Task: estimate the transition-state theory on HSE06-D3(BJ)//r2SCAN+rVV10 result for the etch step (*O)SiF3 + H2S(g) → *OH + SiF3(SH)(g) (H2S breaking the last Si-O back bond; once the site has reacted with 2 HF) on α-cristobalite SiO2(101) with 4.9 single silanols per nm² (1.63 nm² cell) (remark: r2SCAN+rVV10 missed its lab check on barriers).
Answer: log10 of the elementary-step rate per free surface site in s⁻¹ from the gas at p = 1 Torr and T = 25 °C -22.4, log10 of the elementary-step rate per free surface site in s⁻¹ from the gas at p = 1 Torr and T = 250 °C -12.2, log10 of the elementary-step rate per free surface site in s⁻¹ from the gas at p = 1 Torr and T = 600 °C -6.6, log base 10 of the per-second reaction rate constant of the adsorbed species at 25 °C -19.8, log base 10 of the per-second reaction rate constant of the adsorbed species at 250 °C -6.5 and log base 10 of the per-second reaction rate constant of the adsorbed species at 600 °C 0.5

Task: estimate the transition-state theory on HSE06-D3(BJ)//r2SCAN+rVV10 result for the etch step (*Si)3SiH + HF(g) → (*Si)3SiF + H2(g) (HF replacing H) on Si(111) whose top-layer Si atoms each carry one H (1.15 nm² slab cell) (remark: r2SCAN+rVV10 missed its lab check on barriers).
Answer: log10 of the gas-surface reaction rate per open site in s⁻¹ at 1 Torr and 25 °C, gas phase as the initial state -18.7, log10 of the gas-surface reaction rate per open site in s⁻¹ at 1 Torr and 250 °C, gas phase as the initial state -9.2, log10 of the gas-surface reaction rate per open site in s⁻¹ at 1 Torr and 600 °C, gas phase as the initial state -4.1 and log10 of the kinetic constant in s⁻¹ for the adsorbed molecule passing over the barrier at 25 °C -11.8

Q: What does transition-state theory on HSE06-D3(BJ)//r2SCAN+rVV10 with a ωB97M-V cluster correction give for the etch step (*Ge)(*GeCl)(*Si)SiCl + Cl2(g) → (*Ge)(*Si)SiCl2 + *GeCl2 (Cl2 breaking the Si-Ge dimer bond) on Si0.5Ge0.5(100)-(2×1), with one Cl on each dimer atom (1.22 nm² cell) (remark: r2SCAN+rVV10 missed its lab check on barriers; a lower path may exist; one random arrangement of the alloy)?
A: The log10 of the gas-surface reaction rate per open site in s⁻¹ at 1 Torr and 25 °C, gas phase as the initial state is -27.0, the log10 of the gas-surface reaction rate per open site in s⁻¹ at 1 Torr and 250 °C, gas phase as the initial state is -14.5, the log10 of the gas-surface reaction rate per open site in s⁻¹ at 1 Torr and 600 °C, gas phase as the initial state is -7.7, the log10 of the kinetic constant in s⁻¹ for the adsorbed molecule passing over the barrier at 25 °C is -19.9 and the log10 of the kinetic constant in s⁻¹ for the adsorbed molecule passing over the barrier at 250 °C is -6.5.

Task: estimate the transition-state theory on rev-vdW-DF2//r2SCAN+rVV10 result for the reaction SiH3Cl(g) → SiH3* + Cl* (dissociative adsorption) at two neighbouring top atoms (bare C and bare C) on 4H-polytype SiC(000-1) otherwise covered by H (in-plane supercell area 0.98 nm²) (remark: r2SCAN+rVV10 missed its lab check on barriers; a spin crossing wasn't calculated; its electronic state is in doubt).
Answer: common logarithm of the barrier-crossing frequency per free site, in s⁻¹, from the gas at 1 Torr and 1100 °C 1.8, common logarithm of the barrier-crossing frequency per free site, in s⁻¹, from the gas at 1 Torr and 1350 °C 2.0 and common logarithm of the barrier-crossing frequency per free site, in s⁻¹, from the gas at 1 Torr and 1600 °C 2.2